Computed values

Ti$_{3}$Cu$_{2}$ (space group I4/mmm, No. 139) / rVV10 / density of electronic states g(E) within roughly 0.2 eV on either side of the Fermi level: 1.128 states/eV per atom
LuZr$_{3}$ (space group Pmm2, No. 25) / HSE06 (remark: doubtful: the average over energy may be far from the value at the Fermi level itself, and can even change the other way) / density of electronic states g(E) within roughly 0.2 eV on either side of the Fermi level: 0.614 states/eV per atom / mean Fermi speed: 3.762 10⁵ m/s
Cu$_{3}$AlNi$_{2}$ (space group P3m1, No. 156) / HISS / density of electronic states g(E) within roughly 0.2 eV on either side of the Fermi level: 0.266 states/eV per atom / spin polarization P close to the Fermi level: -6.08 % / maximum spin magnetic moment on a single atom: 1.273 Bohr magnetons
Ge$_{3}$C (space group R$\bar{3}$m, No. 166), +0.8% biaxial strain in the (0001) plane / HISS / density of electronic states g(E) within roughly 0.2 eV on either side of the Fermi level: 0.046 states/eV per atom / elastic strain energy: 1.691 meV atom⁻¹ / half-trace of the in-plane stress tensor (compression negative): 1.986 GPa
GeSe2 (space group P63mc), -4.5% biaxial strain in the (0001) plane, other dimensions held / HSE06 / density of electronic states g(E) within roughly 0.2 eV on either side of the Fermi level: 0.109 states/eV per atom
RhNi$_{2}$Zn$_{3}$ (space group P4/mmm, No. 123) / r2SCAN+rVV10 / density of electronic states g(E) within roughly 0.2 eV on either side of the Fermi level: 0.338 states/eV per atom
Zr2TiNi (space group P4/mmm) / r2SCAN / density of electronic states g(E) within roughly 0.2 eV on either side of the Fermi level: 1.012 states/eV per atom / mean Fermi speed: 2.822 10⁵ m/s / isotropically averaged Drude plasma energy: 3.948 eV / intraband plasma energy for polarisation parallel to the basal plane: 4.110 eV / Drude ħω_p (c-axis component): 3.600 eV / direction-averaged ρλ: 11.15 10⁻¹⁶ Ω m²
ordered Ga$_{1.5}$Al$_{0.5}$NAs (space group Cm, No. 8), on the lattice of Ga3AlN2P2 / r2SCAN / density of electronic states g(E) within roughly 0.2 eV on either side of the Fermi level: 0.028 states/eV per atom
full-Heusler ScNi$_{2}$In / LDA / density of electronic states g(E) within roughly 0.2 eV on either side of the Fermi level: 0.613 states/eV per atom / mean Fermi speed: 4.915 10⁵ m/s
LaInSiSn (space group Pmmm), on the lattice of LaInGaSn / HISS+SOC / density of electronic states g(E) within roughly 0.2 eV on either side of the Fermi level: 0.418 states/eV per atom
Zr$_{5}$Zn (space group P$\bar{6}$2m, No. 189), +1.5% shear strain between [1-100] and [11-20] / HSE06 / density of electronic states g(E) within roughly 0.2 eV on either side of the Fermi level: 0.541 states/eV per atom / elastic strain energy: 0.850 meV atom⁻¹ / τ$_{shear}$: 0.831 GPa
VTa$_{2}$NbC$_{4}$ (space group Cmmm, No. 65) / optPBE-vdW / density of electronic states g(E) within roughly 0.2 eV on either side of the Fermi level: 0.403 states/eV per atom
La$_{2}$AsSe (space group R$\bar{3}$m, No. 166) / HSE06 / density of electronic states g(E) within roughly 0.2 eV on either side of the Fermi level: 0.338 states/eV per atom / mean Fermi speed: 7.499 10⁵ m/s
WAl5 (space group R32), +3.6% uniaxial strain along [1-100], other dimensions held / PBEsol / density of electronic states g(E) within roughly 0.2 eV on either side of the Fermi level: 0.260 states/eV per atom / elastic strain energy: 12.32 meV atom⁻¹ / uniaxial stress σ (positive in tension): 6.801 GPa
Pd$_{3}$Zn (space group I4/mmm, No. 139) / PBEsol / density of electronic states g(E) within roughly 0.2 eV on either side of the Fermi level: 0.867 states/eV per atom / mean Fermi speed: 2.775 10⁵ m/s
RuPtCuAl$_{3}$ (space group Amm2, No. 38) / BEEF-vdW / density of electronic states g(E) within roughly 0.2 eV on either side of the Fermi level: 0.506 states/eV per atom
HfAg$_{2}$Au (space group I4/mmm, No. 139) / HSE06 / density of electronic states g(E) within roughly 0.2 eV on either side of the Fermi level: 0.426 states/eV per atom / mean Fermi speed: 5.586 10⁵ m/s
Ta2Nb2CN3 (space group Pmm2) / HSE06 / density of electronic states g(E) within roughly 0.2 eV on either side of the Fermi level: 0.359 states/eV per atom
PdPtF$_{6}$ (space group R$\bar{3}$, No. 148) / PBEsol / density of electronic states g(E) within roughly 0.2 eV on either side of the Fermi level: 1.167 states/eV per atom
ordered Nb$_{0.5}$Ta$_{0.5}$S$_{1.5}$Te$_{0.5}$ (space group P3m1, No. 156) / HSE06+D3(BJ) / density of electronic states g(E) within roughly 0.2 eV on either side of the Fermi level: 0.713 states/eV per atom / elastic stiffness coefficient c$_{11}$: 147.6 GPa / elastic stiffness coefficient c$_{12}$: 93.59 GPa / elastic stiffness coefficient c$_{13}$: 13.25 GPa / elastic stiffness coefficient c$_{33}$: 87.42 GPa / elastic stiffness coefficient c$_{44}$: -86.91 GPa
Ti$_{3}$Si$_{5}$ (space group P$\bar{6}$2m, No. 189) / PBEsol / density of electronic states g(E) within roughly 0.2 eV on either side of the Fermi level: 0.512 states/eV per atom
V$_{4}$MoAl (space group P4/mmm, No. 123), at 6 GPa / mTASK / density of electronic states g(E) within roughly 0.2 eV on either side of the Fermi level: 0.698 states/eV per atom
Ti$_{2}$TaCu$_{3}$ (space group Pmmm, No. 47), on the lattice of Ti2TaAl3 / PBEsol / density of electronic states g(E) within roughly 0.2 eV on either side of the Fermi level: 1.204 states/eV per atom / direction-averaged ρλ: 6.881 10⁻¹⁶ Ω m²
TiTaC (space group P21/m) / WC / density of electronic states g(E) within roughly 0.2 eV on either side of the Fermi level: 0.824 states/eV per atom